According to r2SCAN, PbCs<sub>2</sub>Ge<sub>2</sub>Te<sub>4</sub> [C2/m] has a ΔE<sub>f</sub> of -0.60 eV/atom.
According to r2SCAN, ZnPt<sub>2</sub>CaGe [P4/nmm] has a ΔE<sub>f</sub> of -0.83 eV/atom.